Calculated properties

wurtzite Ga0.75Sc0.25N containing 2.08 at.% lutetium relative to total cations, σ = 0, monodomain, single SQS configuration, Ga35Sc12LuN48 | r²SCAN (remark: not checked against measurements) | elastic stiffness constant C11: 294 GPa | elastic stiffness constant C12: 137 GPa | elastic stiffness constant C13: 117 GPa | elastic stiffness constant C33: 261 GPa | elastic stiffness constant C44: 80 GPa